{"formula": "InGaSb2", "sg": "P3m1", "xc": "DFT (LDA)", "lowest zone-centre optic mode frequency (negative when imaginary) [cm-1]": 31.64}